Bi4 Po7 Sn1 (10-12) (No. 164) by r²SCAN+rVV10 -> specific surface energy 0.45 J/m2
Co1 Ge1 Mn2 (No. 44) by DFT-r2SCAN -> shear modulus μ 43 GPa, Young's modulus E 115 GPa
La3 N6 Nb2 (No. 139) by DFT-r2SCAN -> theoretical density 6.81 g/cm³, decomposition energy (negative if stable) -208 meV per atom, crystal binding energy relative to isolated atoms 6.41 eV/atom, total density of states (TDOS) at E_F 0.17 per eV per atom
CsY2CuS4 (Cmcm) by DFT-r2SCAN -> heat of formation -1.90 eV/atom